DFT results

Q: What does the Bethe-Salpeter equation (on r2SCAN's bands, from HSE06's gap) give for CsHg2Br5 (#11) (gap: HSE06)?
A: The energy of the lowest optically active exciton (with Eg from HSE06) is 2.62 eV.

Q: What does the Bethe-Salpeter equation (on r2SCAN's bands, from HSE06's gap) give for K4Bi2O5 (P-1) (gap: HSE06)?
A: The energy of the lowest optically active exciton (with Eg from HSE06) is 2.69 eV.

Q: What does the Bethe-Salpeter equation (on r2SCAN's bands, from HSE06's gap) give for Cs2Te2 (#55) (gap: HSE06)?
A: The energy of the lowest optically active exciton (with Eg from HSE06) is 1.91 eV.